PBEsol run on Hf2Re [I4/mmm] finished: density = 16.15 g cm⁻³, Fermi-level density of states = 1.20 per eV per atom
PBE run on CaRhBeSi2 [P4/nmm] finished: density = 4.30 g cm⁻³, energy relative to the most stable decomposition products = 24 meV per atom, cohesive energy = 4.69 eV/atom, Fermi-level density of states = 0.29 per eV per atom
r2SCAN run on melilite-type distrontium zinc disilicate finished: density = 4.10 g cm⁻³, energy relative to the most stable decomposition products = -22 meV per atom, cohesive energy = 5.88 eV/atom
r2SCAN run on KNaSO4 [Cmcm] finished: density = 2.64 g cm⁻³, cohesive energy = 4.31 eV/atom
r2SCAN run on ZrCo2Si2 [I4/mmm] finished: density = 6.63 g cm⁻³, energy relative to the most stable decomposition products = -60 meV per atom, cohesive energy = 5.64 eV/atom, Fermi-level density of states = 0.41 per eV per atom
r2SCAN run on niobium(IV) oxychloride [Pmn21] finished: density = 3.49 g cm⁻³, energy relative to the most stable decomposition products = -39 meV per atom, cohesive energy = 5.04 eV/atom
r²SCAN+rVV10 run on K2PdH3 [Cmcm] finished: density = 3.01 g cm⁻³, energy relative to the most stable decomposition products = 73 meV per atom, cohesive energy = 2.47 eV/atom, Fermi-level density of states = 0.12 per eV per atom
r²SCAN+D4 run on AgRh(CO3)2 [P63/m] finished: density = 5.07 g cm⁻³, energy relative to the most stable decomposition products = -3 meV per atom
r²SCAN+rVV10 run on PdPtSe4 [C2/m] finished: density = 8.40 g cm⁻³, energy relative to the most stable decomposition products = 3 meV per atom, cohesive energy = 3.94 eV/atom, Fermi-level density of states = 0.31 per eV per atom
r²SCAN+rVV10 run on Y2SnTe5Se2 [Cmcm] finished: density = 6.38 g cm⁻³, energy relative to the most stable decomposition products = 40 meV per atom, cohesive energy = 4.04 eV/atom, Fermi-level density of states = 0.20 per eV per atom
PBEsol run on Y2PtZn [Fm-3m] finished: density = 8.64 g cm⁻³, Fermi-level density of states = 0.44 per eV per atom
r²SCAN+rVV10 run on La3SbN [Pm-3m] finished: density = 7.09 g cm⁻³, energy relative to the most stable decomposition products = 34 meV per atom, cohesive energy = 5.32 eV/atom, Fermi-level density of states = 0.76 per eV per atom
r2SCAN run on HoCu3Cl6 [R3] finished: density = 3.93 g cm⁻³, energy relative to the most stable decomposition products = 52 meV per atom
r²SCAN+rVV10 run on KNaMg2As2 [P4mm] finished: density = 2.92 g cm⁻³, energy relative to the most stable decomposition products = 16 meV per atom, cohesive energy = 2.77 eV/atom
r²SCAN+rVV10 run on niobium oxide trifluoride [Cmcm] finished: density = 4.30 g cm⁻³, energy relative to the most stable decomposition products = -42 meV per atom, cohesive energy = 5.72 eV/atom
r2SCAN run on Y3Pd2Pt4In3 [P-3m1] finished: density = 11.49 g cm⁻³, cohesive energy = 5.18 eV/atom, Fermi-level density of states = 0.453 per eV per atom
r²SCAN+rVV10 run on Nb4C2SCl2 [R3m] finished: density = 5.97 g cm⁻³, energy relative to the most stable decomposition products = 3 meV per atom, cohesive energy = 6.48 eV/atom, Fermi-level density of states = 0.43 per eV per atom
r²SCAN+rVV10 run on LaPt [Cmcm] finished: density = 11.14 g cm⁻³, energy relative to the most stable decomposition products = -89 meV per atom, cohesive energy = 6.41 eV/atom, Fermi-level density of states = 0.73 per eV per atom
r2SCAN run on ThFe4P12 [Im-3] finished: density = 5.83 g cm⁻³, energy relative to the most stable decomposition products = -38 meV per atom, cohesive energy = 4.44 eV/atom
r2SCAN run on Hf4PdAg [P4/mmm] finished: density = 12.93 g cm⁻³, energy relative to the most stable decomposition products = 2 meV per atom, cohesive energy = 5.71 eV/atom, Fermi-level density of states = 0.60 per eV per atom
r2SCAN run on LaTcPO [P4/nmm] finished: density = 6.63 g cm⁻³, energy relative to the most stable decomposition products = -47 meV per atom, cohesive energy = 6.22 eV/atom, Fermi-level density of states = 0.48 per eV per atom
r²SCAN+D4 run on γ′-gallium monoselenide [R-3m] finished: density = 4.99 g cm⁻³, energy relative to the most stable decomposition products = -88 meV per atom; vs experiment: GaSe (hexagonal, P63/mmc): density = 5.03 g/cm³
r2SCAN run on Cu4HfS4 [P-43m] finished: density = 5.69 g cm⁻³, energy relative to the most stable decomposition products = 66 meV per atom, cohesive energy = 4.44 eV/atom
r2SCAN run on NaMgF3 [P4/mbm] finished: density = 3.06 g cm⁻³, energy relative to the most stable decomposition products = 20 meV per atom, cohesive energy = 4.58 eV/atom; vs experiment: NaMgF3 (neighborite, Pnma): density = 3.03 g/cm³
PBEsol run on Ti3N2H [R3m] finished: density = 5.09 g cm⁻³, Fermi-level density of states = 0.40 per eV per atom
r²SCAN+rVV10 run on CsAu3S2 [P-3m1] finished: density = 7.84 g cm⁻³, energy relative to the most stable decomposition products = -30 meV per atom, cohesive energy = 3.58 eV/atom
r2SCAN run on V3IrBe4 [Im-3m] finished: density = 7.28 g cm⁻³, cohesive energy = 4.63 eV/atom, Fermi-level density of states = 0.688 per eV per atom
r2SCAN run on DyCuOTe [P4/nmm] finished: density = 8.29 g cm⁻³
r2SCAN run on Ba3Pd [P-3m1] finished: density = 4.17 g cm⁻³, cohesive energy = 2.87 eV/atom
r2SCAN run on ReTcP [Pnma] finished: density = 12.93 g cm⁻³, energy relative to the most stable decomposition products = 15 meV per atom, cohesive energy = 6.14 eV/atom, Fermi-level density of states = 0.48 per eV per atom
r²SCAN+rVV10 run on CaEuSnCl6 [P3m1] finished: density = 3.67 g cm⁻³, cohesive energy = 4.02 eV/atom
r2SCAN run on NiPdTe2 [R3m] finished: density = 7.97 g cm⁻³, energy relative to the most stable decomposition products = 89 meV per atom, cohesive energy = 3.53 eV/atom, Fermi-level density of states = 0.52 per eV per atom